[r2SCAN] monoclinic hafnium(IV) oxide, Cu_i–Sr_Hf, charge -1, atom: Cu with 5 O at 1.95 to 2.53 Å and 3 Hf at 2.49 to 2.78 Å, part of the defect: QTAIM atomic charge of Cu in the ground state = 0.64 e
[r2SCAN on r2SCAN+rVV10 geometries] clean (111) surface of copper, surface Cu atom (bonded to 9 Cu, and to Pt of the adsorbate; 0.1 Å above the adsorbate-free surface's top heavy atom; one of 3 alike) beside the adsorbed product of the step Pt(MeCp)Me3 → Pt(MeCp)Me2* + Me*, at a coverage of 1.14/nm² (remark: the product may have lower forms): atoms-in-molecules (AIM) charge on Cu in the ground state = 0.08 e, q_Bader(Cu) with the core hole (hole charge included) = 0.59 e
[r2SCAN] OsAl (Pm-3m, No. 221), Cu diffusion via vacancies, substituting for Al, as a complex with a vacant Al site (remark: in the lowest pair an atom of Os has filled the Al vacancy and left its own site empty): Bader charge on Cu in the most stable configuration = 0.15 e, magnetic moment of Cu in the lowest-energy state = 0 μB, defect-induced volume change upon relaxation, lowest-energy state = -3.0 Å3, closest Cu-Os contact in the lowest-energy structure = 2.54 Å, closest Cu-Al contact in the lowest-energy structure = 2.88 Å